Compound	System	Functional	Remark	net Bader charge of the core-ionized hafnium atom, core-hole charge included [e]
fluorinated m-HfO2(-111) slab with 18.3 F atoms per nm² of surface	surface Hf atom (bonded to 5 F and 2 O, and to Cl of the adsorbate; 1.0 Å below the adsorbate-free surface's top heavy atom) beside intact adsorbed TaCl5, coverage 0.76 × 10¹⁴ cm⁻²	r2SCAN on r2SCAN+rVV10 geometries	the surface is metastable, as it has a lower form; partly dissociated, with a bond stretched by over 18%; a bond of the surface opens; less sure, as electrons probably drifted into a level that the hole pulls down	2.88